[transition-state theory with Eckart tunneling on PBE0-D3(BJ)//ωB97X-D3(BJ)] homogeneous gas-phase protolytic reaction between AlH(CH₃)₂ and HCOOH producing Al(HCOO)(CH₃)₂ and H₂ (remark: the same calculation in ωB97M-V missed its lab check on rates; in ωB97M-V at 300 °C it's limited by collisions, so only an upper bound; part of the path wasn't followed, so the barrier may be higher; overstated, as the saddle lies below the reactants): base-10 logarithm of the limiting high-pressure rate constant k_∞ in cm³ molecule⁻¹ s⁻¹ at 100 °C = -9.4, base-10 logarithm of the limiting high-pressure rate constant k_∞ in cm³ molecule⁻¹ s⁻¹ at 200 °C = -9.3, base-10 logarithm of the limiting high-pressure rate constant k_∞ in cm³ molecule⁻¹ s⁻¹ at 300 °C = -9.3, base-10 logarithm of the limiting high-pressure rate constant k_∞ in cm³ molecule⁻¹ s⁻¹ at 400 °C = -9.2
[r²SCAN] one H substituting for O in amorphous In-Ga-Zn oxide (In:Ga:Zn = 1:3:2), total charge 0, r(H–Ga) = 1.64 Å, r(H–Zn) = 2.02 Å, r(H···O) = 2.68 Å to the nearest O (remark: a learned potential made the glass): Bader net charge on hydrogen = -0.45 e
[DD-PBE0 on HSE06 geometries] InGaZnO₄ [P2/m], substitutional Li on the Zn site, Ga and Zn ordered in rows, charge 0, spin 1/2, about C1 symmetry, nucleus: Ga with 4 O at 1.84 to 1.87 Å, 2.66 Å from the atom with the most spin (remark: the isotropic part lacks core polarization): ⁶⁹Ga isotropic hyperfine coupling = -31.9 MHz, dipolar hyperfine coupling T(⁶⁹Ga) (A∥ = A_iso + 2T) = -0.33 MHz
[r2SCAN+rVV10] substrate-free HfO₂ film 8 cation layers thick, cut parallel to the (011) plane of the antipolar Pbca crystal, indices defined for lattice constants 10.0, 5.2, 5.0 Å, nothing adsorbed (remark: not checked against measurements; the k-mesh can miss a band edge): bulk-referenced electron affinity (average of the two surfaces) = 2.19 eV
[CCSD(T)//ωB97X-D3(BJ)] the gas-phase dissociative ionization e⁻ + GeMe3F → GeMe3 + F⁺ + 2 e⁻ (remark: not checked against measurements): thermochemical threshold at 0 K = 23.16 eV
[LAK on r2SCAN geometries] zinc-blende SiC (3C, F-43m) with 6.25% P substitution on the C sublattice (3.0×10²¹ dopants/cm³), periodic dopants in charge state q = 0, undoped lattice parameters from r2SCAN, w/o SOC (remark: not checked against measurements): conduction band edge shift ΔE_c on doping (lowest split level) = -0.771 eV, spectral weight (split conduction band edge, lowest level) = 32 %, E(2nd-lowest split CBM level, doped) − E_CBM(undoped) = -0.052 eV, CB-edge spectral weight in the 2nd-lowest split level = 66 %
[r2SCAN+rVV10//rev-vdW-DF2] Mo(CH2CHCH2)Cp(CO)2 adsorbed on Mo(110) precovered with 4.6 NH per nm², 1.75 nm² surface supercell (remark: the same calculation in rev-vdW-DF2 missed its lab check on clean surfaces; it may split as it lands): E_ads − E_ads(clean surface), positive if weaker = 0.49 eV
[r²SCAN] bixbyite In2O3 [Ia-3], N on O's site next to N on O's site, in its lowest form at each charge (remark: not checked against measurements): E(3+/2+) - E_VBM = 0.86 eV, rate of change with pressure of E_T − E_V for the (+3/+2) level = -41 meV/GPa, pressure coefficient of E_C − ε(+3/+2) = 75 meV/GPa
[r²SCAN] La-doped polar orthorhombic Hf₀.₅Zr₀.₅O₂ (Pca2₁) with La on 6.25% of cation sites and charge-compensating vacancies on 1.56% of O sites, (111) epitaxial film, -2% biaxial strain, alloy modeled by one Hf₁₅Zr₁₅La₂O₆₃ SQS (remark: not checked against measurements): mean static relative permittivity at constant strain = 24.0, out-of-plane static dielectric constant at fixed strain = 26.1, mean high-frequency relative permittivity = 4.83, static dielectric constant along the long a axis at fixed strain = 21.1, ε_22(0), electronic plus ionic, at fixed strain = 24.6, static dielectric constant parallel to the polarization axis c at constant strain = 26.4
[r2SCAN+rVV10] hydroxylated rutile SnO2(110), with 4.7 terminal OH and 4.7 bridging OH per nm², after replacing 4.7 OH per nm² by F, removal of one surface atom as SnF4(g), surface unit cell of 1.29 nm² (remark: not checked against measurements; an upper bound; sensitive to the slab's thickness): ΔE_rem (minimum over sites found, any ligands supplied by the surface) = 8.97 eV
[rev-vdW-DF2//r2SCAN+rVV10] BuNH2 adsorbed on hydroxylated monoclinic ZrO2(-111), with 4.5 bridging OH per nm², not dissociated, surface concentration 0.75E14 cm-2 (remark: not checked against measurements; a bond of the surface opens): binding energy to the surface (negative if bound) = -1.41 eV
[r2SCAN-D4/SMD//B3LYP-D4] reaction H₂O + Hf(OH)₃(OHfF(OH)₂) → HfF(OH)₃ + Hf(OH)₄ in aqueous solution, pure water as a continuum only, non-dissociated solutes at 1 mol/L (remark: checked against only a few measurements): Gibbs free energy of reaction at 25 °C = 5.7 kJ/mol
[PBEsol on HSE06 geometries] Al₂O₃/As-terminated GaAs(001), mean line of the regular As atoms inside the GaAs in a stack (remark: one small model of the interface): SD of the initial-state As 3d CLS over atomic sites = 0.05 eV
[r2SCAN+rVV10] a-Al₂O₃ (7.2 OH/nm²), reaction [C3H7O]* + Mo(CO)6 → [C3H7O]Mo(CO)5* + CO at a full inhibitor layer of isopropanol (bound by iPrOH + OH* → C3H7O* + H2O; 3.6 per nm²), less one molecule per cell,, 1.11 nm² surface unit cell (remark: one patch of a glass that a learned potential made; the slab has a lower form): Bader net atomic charge of the reacting O at the saddle point = -1.36 e, Bader net atomic charge of the reacting Mo at the saddle point = 1.45 e, Bader net atomic charge of the reacting C at the saddle point = 1.17 e
[optB88-vdW//rev-vdW-DF2] the reaction Al(CH3)* → Al* + CH3* on Cu(111) (remark: the same calculation in rev-vdW-DF2 missed its lab check): activation energy from the adsorbed reactant = 1.49 eV
[r2SCAN ΔSCF on r2SCAN+rVV10 geometries] amorphous SiO2 with 4.1 OH per nm², Si atom (in a molecule with no bond to the surface; bonded to 2 N and 2 C) of intact adsorbed SiMe2(NMe2)2, coverage 0.69 per nm² (remark: not checked against measurements; one small patch, and a learned potential made the glass; the surface is metastable, as it has a lower form): XPS chemical shift of Si 2p3/2 relative to silicon bonded to 2 N and 2 C in gaseous BDMADMS = 0.93 eV, initial-state part of the Si 2p3/2 shift (relative to Si bonded to 2 N and 2 C in gaseous SiMe2(NMe2)2) = 1.52 eV, final-state (screening) part of the Si 2p3/2 shift (relative to Si bonded to 2 N and 2 C in gaseous SiMe2(NMe2)2) = -0.59 eV
[r2SCAN+rVV10//rev-vdW-DF2] reaction Ru(tmm)(CO)* → Ru(tmm)* + CO* on Ru(0001), tmm: trimethylenemethane (remark: the same calculation in rev-vdW-DF2 missed its lab check): activation energy from the adsorbed reactant = 0.53 eV
[PBEsol (partly with r2SCAN force constants) + T-matrix and Boltzmann transport] zinc blende BP [F4̄3m], substitutional O on the P site, charge 0, 1 unpaired e⁻, defect conc. 1E20/cm³ (remark: the same calculation in r2SCAN missed its lab check; leaves out scattering by the defect's spin or reorientation; from a small supercell, whose images affect the defect strongly): mean rate of pure mass-difference scattering of phonons by defects at 1.5 THz = 0.0087 ns⁻¹, mean rate of pure mass-difference scattering of phonons by defects at 2 THz = 0.028 ns⁻¹, mean rate of pure mass-difference scattering of phonons by defects at 3 THz = 0.14 ns⁻¹, mean rate of pure mass-difference scattering of phonons by defects at 4 THz = 0.47 ns⁻¹, mean rate of pure mass-difference scattering of phonons by defects at 6 THz = 3.1 ns⁻¹, mean rate of pure mass-difference scattering of phonons by defects at 8 THz = 14 ns⁻¹
[r2SCAN+rVV10] pristine CoSi₂(111) terminated by a complete Si–Co–Si triple layer, Mo atom (in C5MoO5; bonded to 5 C, and to 2 Si and Co of the surface) of reacted Mo(CO)6 (split into C5MoO5 (on Co and Si) and CO (on Co)), θ = 0.91 nm⁻² (remark: other products may be lower): shortest Mo–C bond length = 1.98 Å, maximum Mo–C bond length = 2.07 Å, d_min(Mo_ads–Si_surf) = 2.94 Å, longest adsorbate–surface Mo–Si bond = 2.96 Å, adsorbate–substrate bond distance d(Mo–Co) = 2.98 Å, z coordinate relative to the highest non-hydrogen atom of the slab without adsorbate = 2.3 Å
[r2SCAN+rVV10] ZB Ga₀.₇₅Sc₀.₂₅N containing 16.7% boron (cation basis), cell and ions relaxed to zero stress, single Ga₂₈Sc₁₂B₈N₄₈ SQS cell: cell volume normalised by the number of cation sites = 22.32 Å^3
[r2SCAN+rVV10] wurtzite AlN with 33.3% Lu on the cation sublattice, (0001) layer, +3% biaxial strain, one quasi-random Al₃₂Lu₁₆N₄₈ structure, lowest polarization-inversion path found with no constraint on the path, 48 formula units: cell volume per cation at the saddle point = 25.02 Å^3, ratio of lattice constants c/a at the transition state = 1.456, calculated band gap (at the transition state) = 2.89 eV
[r2SCAN on r2SCAN+rVV10 geometries] silicon (100) surface in the 2×1 reconstruction with one hydrogen atom bonded to each dimer atom, F atom (in C4F5; bonded to C; F-C 1.36 Å) of reacted hexafluorobutadiene (split into C4F5 (on Si) and F (on Si)), θ = 0.85 nm⁻² (remark: other products may be lower): Bader effective charge of fluorine in the ground state = -0.66 e, final-state partial charge on F from Bader analysis, including the charge of the core hole = 0.05 e, change in adsorbate Bader electron population from the ground state to the core-hole state (overestimates electron transfer) = 0.13
[HSE06 (partly with r2SCAN force constants) + T-matrix and Boltzmann transport] zinc-blende InP [F-43m], interstitial Cu, charge +1, no free-carrier scattering (remark: the same calculation in r2SCAN missed its lab check on dopants that give free carriers; the defect's scattering is probably a little low; rough, as it relaxed to another structure than r2SCAN's; that move may be an artifact of one k-point): κ_L at room temperature with 1 × 10¹⁷ defects/cm³ = 70.9 W/(m·K), lattice thermal conductivity at room temperature for a defect concentration of 1 × 10¹⁸ cm⁻³ = 65.6 W/(m·K), phononic thermal conductivity at room temperature with 1 × 10¹⁹ defects per cubic centimetre = 48.3 W/(m·K), phononic thermal conductivity at room temperature with 1 × 10²⁰ defects per cubic centimeter = 28.1 W/(m·K), k_L (300 K, defect conc. 1e21 cm⁻³) = 14.0 W/(m·K)
[r²SCAN] regular Si-Si bond near the SiO₂/Si(001) interface (model 3), 1.5 Å into Si from interface 1, site bonded to 1 O and 3 Si (remark: one site in one model; shallow levels aren't counted): Fermi-level-independent charge state within the band gap of Si = 0.00 e